First-principles data

crystal	space group	functional	E_f [eV per atom]
Am₃O₄Br	Cmcm, No. 63	r2SCAN	-3.05
KGaSn₂F₈	P1̄, No. 2	r2SCAN	-2.70